Simulation summary

Calculations on the reaction MoCl5 → MoCl4* + Cl* at a full inhibitor layer of butanethiol (bound by BuSH → C4H9S* + H*; 0.7 per nm²) on dehydrated amorphous SiO2 with 1.4 free OH groups per nm² and strained, exposed Si atoms (10 Pa gas pressure, 1.45 nm² cell) with transition-state theory on r2SCAN+rVV10 (remark: not checked against measurements; one patch of a glass that a learned potential made; the slab has a lower form; with estimated vibrations) yield an activation energy of the reaction from the adsorbed state, from the local Arrhenius slope at 400 °C of 1.01 eV, a base-10 logarithm of the Arrhenius A factor for reaction from the adsorbed precursor state in s⁻¹ at 400 °C of 13.2, a log10[k(400 °C)/s⁻¹] for the adsorbed precursor state reacting of 5.7, a decadic logarithm of the reverse reaction rate constant, k in s⁻¹, at 400 °C of 2.3 and a log10 of the one-way (forward) rate per site in s⁻¹ at 400 °C, with no reverse reaction of -2.2.